Crystal & Symmetry & Method & Computed widest gap near the Fermi level [eV] & Computed gap between filled and empty levels [eV] \\
\hline
Mg$_{2}$TiGeO$_{6}$ & R3, no. 146 & r2SCAN & 3.773 & 3.773 \\
Ge2Si & Pm & HSE03 & 0.828 & 0.828 \\